{"compound": "La2AgCuW4O16", "space_group": "P1", "method": "HSE06", "net spin moment [μB per atom]": 0.00}
{"compound": "Al31HfO48", "space_group": "R3", "method": "r²SCAN", "ΔEf [eV atom⁻¹]": -3.27}